Crystal; Symmetry; System; Method; Remark; γ_surf [J/m²]; measured
Hf5Si3; P63/mcm; (10-10) surface; DFT (r2SCAN); -; 2.34; -
orthorhombic CdSiP2 (cadmium silicon diphosphide); Pna2_1; (110) slab; r2SCAN+rVV10; may be polar; 0.93; -
rhombohedral HfTi3C4 (01-18) surface; R-3m; -; DFT-PBEsol; -; 1.86; -
orthorhombic OsZnSi (010) surface; Fdd2; -; DFT (r2SCAN); -; 1.91; -
trigonal Na2Ca11Mg21Ga2O36 (10-11) surface; P-3m1; -; DFT (r2SCAN); may be polar; 2.17; -
Cu2NS4; Pca21; (130) surface; r2SCAN+rVV10; perhaps lowered by a distortion; 0.58; -
tetragonal CaB2C2 (101) surface; P4/mbm; -; DFT (r2SCAN); -; 1.47; -
Cs2GeCl4; Fmm2; (120) surface; r2SCAN+rVV10; -; 0.22; -
cubic VMn (100) surface; Pm-3m; -; DFT (r2SCAN); -; 2.25; -
C; Immm; (110) surface; r2SCAN+rVV10; -; 0.10; C (graphite, P63/mmc): mean surface energy 0.11 J/m² (powder)
Sc3CoSb2; Pnma; (100) surface; DFT (r2SCAN); -; 1.06; -
tetragonal Y5Ni2Bi (105) surface; I4/mcm; without spin polarization; DFT (r2SCAN); -; 0.99; -